Compound; Symmetry; System; Theory; N(E) within ~0.2 eV of EF [states/eV per atom]
intermetallic RuIr2NiAl4(110); P4mm; 8.4-Å-thick slab; hybrid DFT (HSE06); 0.321